Simulation summary

Formula, Case, Method, Remark, Te 3d XPS chemical shift vs. Te on the Si site (q = +2) [eV]
Si, "defect pair of a tellurium substitutional and a gallium substitutional, charge +1, atom: Te with 3 Si at 2.60 Å and 1 Ga at 2.72 Å, part of the defect", PBEsol ΔSCF on r2SCAN geometries, "such values missed their lab check, which had only other elements; one k-point can split like atoms by about 0.3 eV; less sure, as charge may have moved towards the hole", -0.54